Q: What does r2SCAN meta-GGA give for the (210) surface of NaBiTe2 (Fd-3m)?
A: The surface energy σ is 0.30 J m⁻².

Q: What does r2SCAN meta-GGA give for the (100) surface of Sc3RuN (Pm-3m)?
A: The surface energy σ is 1.35 J m⁻².

Task: estimate the r2SCAN meta-GGA result for rhombohedral LaAgTi₂O₆ (011̄8) (No. 155).
Answer: surface energy σ 1.06 J m⁻²

Task: estimate the r2SCAN meta-GGA result for the (11-1) surface of InSi4P (C2) (remark: may be polar).
Answer: surface energy σ 0.82 J m⁻²